First-principles data

MnO (R-3m), transition: Néel
functional: r2SCAN+U fit to orders
Weiss constant from a fit to ordered spin states: -513 K
magnon bandwidth from energy mapping: 35 meV
spin-wave speed c from a spin model fitted to the energies of magnetic orderings: 13.1 km/s
measured: MnO (fcc, Fm-3m): Curie-Weiss temperature -610 K